* Cu₇Ni (#225), isolated Ga solute atom: r2SCAN meta-GGA (remark: it replaces Cu) E_sol at the solubility limit 0.40 eV, solute-induced volume change 2.5 Å³ per solute atom
* wurtzite InAs (P63mc), Zn on In's site, in the growth that favours it most: r2SCAN+rVV10 with HSE06 band edges defect formation energy of the 0 charge state for EF at the valence band edge 0.52 eV, defect formation energy of the -1 charge state for EF at the valence band edge 0.56 eV
* ZrSe2S (P21/m), (10-1) surface, ending in S over 2 Se: r2SCAN+rVV10 ESS − EV (filled surface states) 0.20 eV, scalar surface stress ½ Tr f (positive if tensile) 0.0 N/m
* In₂Si₂O₇(110) surface (#227), half a layer of InSi termination above 2 O, from the bulk band edges: HSE06 hybrid DFT E_vac − E_CBM 3.39 eV